AcCsO7W2 (P4/mmm, no. 123)
functional: r²SCAN+U
electron effective mass: 2.00 m_e

AuF8Tl2 (C2/m, no. 12)
functional: r²SCAN
electron effective mass: 0.44 m_e

C20H8CoN6S8 (P-1, no. 2)
functional: r²SCAN+rVV10
electron effective mass: 12.00 m_e

C8H4N2 (Pmn21, no. 31)
functional: r²SCAN+rVV10
electron effective mass: 2.30 m_e

H8O8SnSr2 (P21/c, no. 14)
functional: r²SCAN+rVV10
electron effective mass: 0.45 m_e

EuLa2S4 (I-42d, no. 122)
functional: r²SCAN
electron effective mass: 0.58 m_e

HgB4O7 (Pmn21)
functional: r²SCAN
electron effective mass: 0.76 m_e

Cl4NaNi (P-1, no. 2)
functional: r²SCAN+U+rVV10
electron effective mass: 2.00 m_e